Task: estimate the r2SCAN result for EuAu2AlSi (space group #129).
Answer: Fermi-level DOS projected onto Eu 5d orbitals (per eV per Eu atom) 0.43, Fermi-level DOS projected onto Eu 4f orbitals (per eV per Eu atom) 0.93, Fermi-level DOS projected onto Au 5d orbitals (per eV per Au atom) 0.090, Fermi-level DOS projected onto Al 3p orbitals (per eV per Al atom) 0.32 and Fermi-level DOS projected onto Si 3p orbitals (per eV per Si atom) 0.37

Task: estimate the r2SCAN result for YPdPtSn (space group #216).
Answer: Fermi-level DOS including spin-orbit effects 0.44 per eV per atom

Q: What does r2SCAN give for BaNiRhSn2 (space group #119)?
A: The enthalpy of formation is -0.48 eV atom⁻¹.

Task: estimate the r2SCAN result for KLi3Np2S6 (space group #12).
Answer: energy separation to the next valence band of the same spin 0.02 eV